Calculated properties

Sr6P2NSe (space group P21/c)
functional: r2SCAN+rVV10
magnetic moment per atom: 0.10 μ_B/atom

SrZn2Bi2 (space group P-3m1)
functional: r2SCAN+rVV10
unscreened plasma frequency: 1.23 eV
RMS Fermi velocity: 5.41 ×10⁵ m/s
ρ·λ: 200 ×10⁻¹⁶ Ω m²
minimum plasma energy ħω_p: 0.75 eV
ω_p,max: 1.41 eV
resistivity scaling figure of merit ρλ for the best axis: 164 ×10⁻¹⁶ Ω m²

Zn2HgCs3F9 (space group #164)
functional: r2SCAN
theoretical smallest direct gap: 3.06 eV
theoretical band-gap energy (incl. SOC): 2.68 eV

Bi2NaKCl8 (space group #10)
functional: r2SCAN+rVV10
conduction-band density-of-states effective mass: 2.2 m_e
effective density of states in the conduction band at room temperature: 8.1e+19 cm^-3
splitting between the lowest and second-lowest conduction bands: 1.45 eV
hole mass: 1.6 m_e
hole density-of-states effective mass: 2.4 m_e
N_V (300 K): 9.2e+19 cm^-3

Cu3Y4O4S4 (space group #121)
functional: r2SCAN
real permittivity ε′ at 633 nm: 5.4
imaginary part of the dielectric function at 633 nm: 2.2

Sr2BeSi2O7 (space group P-421m)
functional: r2SCAN
valence-band hole effective mass within the ab plane: 3.8 m_e
hole effective mass along the c axis: 13 m_e

PtRhNi2Si2 (space group #99)
functional: r2SCAN
DOS at E_F: 0.35 per eV per atom

ordered Hf0.75Ti0.25 (space group #44)
functional: r2SCAN
unscreened Drude plasma frequency ħω_p: 3.94 eV
lowest volume plasmon energy E_p: 17.42 eV
percentage of solar radiation absorbed by an opaque slab: 42 %
visible transmittance T_vis at a film thickness of 10 nm: 17 %
bandwidth of hyperbolic dispersion: 0.00 eV
⟨ε_2^inter⟩ (800–2500 nm): 34

Sr2Pt5Au5 (space group Pmmm)
functional: r2SCAN
average Bader volume per Sr atom: 17.8 Å^3
average Bader volume per Pt atom: 20.8 Å^3
average Bader volume per Au atom: 19.8 Å^3

C26H22N4O4 (space group P-1)
functional: r2SCAN+rVV10
average C Bader charge: 0.25 e
average H Bader charge: 0.13 e
average O Bader charge: -1.24 e
average N Bader charge: -1.07 e

Al2PtSr (space group #63)
functional: r2SCAN
average Sr Bader charge: 1.35 e
average Pt Bader charge: -3.84 e
average Al Bader charge: 1.25 e

ZnPdMg2 (space group #63)
functional: r2SCAN
color coordinate L*: 87
CIE 1976 a* coordinate: 0.00
CIE b*: 3
chroma in the CIE L*a*b* colour space: 3